Simulation summary

| Formula | Space group | System | Method | Remark | Result |
|---|---|---|---|---|---|
| isolated Sn atom dissolved in a-SiO₂ (OH:Si = 1:6) | - | q = +1, midgap Fermi level, mean over the most stable site in each supercell | PBEsol on r2SCAN geometries | not checked against measurements; the glass is a bond-switching model | E_sol (ref. bulk Sn) 1.91 eV; E_sol (ref. free Sn atom) -1.66 eV |
| gaseous Ru(CH3)2Cl2 | - | - | PW6B95-D3(BJ)//ωB97X-D3(BJ) | - | singlet–triplet energy difference (singlet minus triplet) 13.0 kJ/mol |
| the reaction 2 MoOCl4(g) + B2H6(g) → Mo(s) + MoO2Cl2(g) + 2 BCl3(g) + 3 H2(g) | - | - | ωB97M(2) with measured sublimation enthalpies | the same calculation in ωB97M-V missed its lab check | enthalpy of reaction at 298 K -3.44 eV |
| O interstitial near the amorphous Al₂O₃/amorphous SiO₂ interface | - | 2.6 Å deep in a-Al₂O₃ from interface 1, coordination 1 Al + 1 Si (q = +1), 1 Al + 1 Si (q = -2) | hybrid DFT (HSE06) | one site in one model; includes a wider rearrangement of the stack; the defect moves or rebonds away from this site; not converged with the cell's size; an unsure charge correction; its depth differs with its charge; this method missed its lab check | (-1/-2) charge transition level above the VBM of amorphous Al₂O₃ 1.19 eV; E_CBM(a-Al₂O₃) − ε(-1/-2) 4.24 eV; (-1/-2) charge transition level above the VBM of amorphous SiO₂ 1.72 eV; E_CBM(a-SiO₂) − ε(-1/-2) 5.76 eV |
| initially bare rutile GeO₂(110) surface at HCl coverage of 2.8 nm⁻² | - | removal of one surface atom as H2O(g), A = 1.07 nm² per surface cell | RPBE//r2SCAN+rVV10 | not checked against measurements; an upper bound; sensitive to the slab's thickness | E_removal (easiest site found, any ligands from the surface) 1.98 eV |
| the reaction O3* → O2* + O* on Rh(211) precovered with 5.6 Cl per nm² | - | 1.07 nm² cell | r2SCAN+rVV10//rev-vdW-DF2 | the same calculation in rev-vdW-DF2 missed its lab check on clean surfaces' barriers; an adsorbed state may be short-lived; no saddle, as the path falls straight to the products; the slab's lower magnetic state isn't used; a reactant or product has no intact minimum | proposed-path E_max relative to infinitely separated product adsorbates 1.37 eV |
| the gas-phase abstraction Ti(CH3)Cl3 + OH → Ti(CH2)Cl3 + H2O | - | - | CCSD(T)//ωB97X-D3(BJ) | the same calculation in ωB97M-V missed its lab check on transition metals' reaction enthalpies | 298 K reaction enthalpy -79.5 kJ/mol |
| 4H-SiC | P63mc | Y on Si's site, on the quasi-cubic site of Si, net spin 0 μB at charge +1 and 1 μB at charge 0 | HISS | the spin is unsure; may be a broken-symmetry spin state; such values missed their lab check | relaxation energy in charge state +1, from the equilibrium geometry of charge state 0 0.51 eV; dimensionless Huang–Rhys coupling constant S for the defect relaxing in charge state +1 from its charge 0 geometry 12; effective mode energy in charge state +1, one-dimensional +1/0 configuration coordinate 38 meV; relaxation energy in charge state 0, from the equilibrium geometry of charge state +1 0.52 eV; dimensionless Huang–Rhys coupling constant S for the defect relaxing in charge state 0 from its charge +1 geometry 12; effective mode energy in charge state 0, one-dimensional +1/0 configuration coordinate 39 meV |
| amorphous indium zinc oxide with an atomic In:Zn ratio of 1:1 | - | O atom (bonded to 1 In and 3 Zn; 3.02 Å from the defect) at an O vacancy (charge 0; the missing O was bonded to 1 In and 2 Zn; nearest metals Zn at 1.4 Å, Zn at 1.7 Å, In at 1.9 Å, Zn at 3.4 Å and Zn at 3.5 Å) | DFT (r2SCAN) | such values missed their lab check; a learned potential made the glass | electric quadrupole coupling constant C_Q of the O-17 nucleus -2.23 MHz; EFG asymmetry parameter η 0.70 |
| reaction Ru(hfac)2(CO)2* + O* → Ru(CF3C(O)CC(CF3)O)(hfac)(CO)2* + OH* on Ru(0001) precovered with 5.0 O per nm² | - | 1.59 nm² cell, hfac: hexafluoroacetylacetonate | harmonic transition-state theory on rev-vdW-DF2 | this method missed its lab check on clean surfaces' barriers; may be too fast, as any rise to the separated fragments isn't counted | log10 of the forward rate constant in site⁻¹ s⁻¹ at 200 °C and unit coverages -6.2; log10 of the forward rate constant in site⁻¹ s⁻¹ at 300 °C and unit coverages -2.8; log10 of the forward rate constant in site⁻¹ s⁻¹ at 400 °C and unit coverages -0.4 |
| single gold atom adsorbed on a suspended MoSi₂N₄ monolayer | - | - | r2SCAN+rVV10 | - | equilibrium charge state at midgap 0.00 e |
| MFM capacitor at 0 V (ferroelectric: tetragonal P4mm BaTiO₃ (001), both electrodes: Pt (001)) | - | 17 cation planes terminated by BaO, biaxial strain of -3%, fcc Pt strained to the film's in-plane lattice, abrupt single-domain, planes counted from the interface the polarization points away from | r2SCAN+rVV10 | not checked against measurements | DOS(EF) of cation plane 13 1.2e-06 per eV per cation; DOS(EF) of cation plane 14 0.00030 per eV per cation; DOS(EF) of cation plane 15 0.00012 per eV per cation; DOS(EF) of cation plane 16 0.0057 per eV per cation; DOS(EF) of cation plane 17 0.020 per eV per cation |
| amorphous In-Ga-Zn oxide (In:Ga:Zn = 2:3:1) | - | Ga atom (bonded to 4 O; 1.97 Å from the defect) at an O vacancy (charge +2; the missing O was bonded to 1 In and 2 Ga; nearest metals Ga at 2.0 Å, In at 2.0 Å, Ga at 3.0 Å, Ga at 3.1 Å and Ga at 3.5 Å) | LAK on r2SCAN geometries | such values missed their lab check; a learned potential made the glass | ⁷¹Ga quadrupole coupling constant (C_Q) 20.2 MHz |
| Ir(CH2CCH2) adsorbed on Si-terminated IrSi(011) (axes b < a < c) precovered with 16.5 Si per nm² | - | 1.57 nm² cell | rev-vdW-DF2 | the surface itself rearranges | smallest bond length between Ir of the adsorbate and Si of the surface 2.32 angstrom; smallest bond length between C of the adsorbate and Si of the surface 1.89 angstrom; max. Ir-C bond length (adsorbate) 2.37 angstrom; d_C–H of the adsorbed species 1.09 angstrom; d_max(C-C) within the adsorbate 1.44 angstrom |
| Y/F co-substituted polar orthorhombic Hf₀.₅Zr₀.₅O₂, Y at 12.5% of the cation sublattice and F at 6.25% of the anion sublattice | - | zero stress, single Hf₁₄Zr₁₄Y₄O₆₀F₄ SQS cell, homogeneous polarization switching with polar and spacer layers interchanged | r2SCAN+rVV10 | - | average volume per cation in the transition-state structure 34.54 Å³; calculated bandgap (at the transition state) 4.50 eV |
| elementary step cyclo[C(CH₂CH₃)(O)CHCHCHCH]* + O* -> cyclo[C(CH₂CH₃)(O)CHCCHCH]* + OH* on the Ir(100) surface | - | - | RPBE//rev-vdW-DF2 | the barrier may be too low, as DFT didn't follow the whole path | activation barrier from reactants adsorbed at infinite separation 1.22 eV |